Calculated properties

According to r²SCAN+rVV10, Sc3Si5 [P-62m] (face: (1 0 0)) has a γ_(100) for the most stable termination of 1.01 J/m^2 and a Φ_(100) (most stable termination) of 4.56 eV.
At the r2SCAN level, Sr2Nb5O9 [P4/mmm] (face: (1 0 0)) shows a γ_(100) for the most stable termination of 0.83 J/m^2.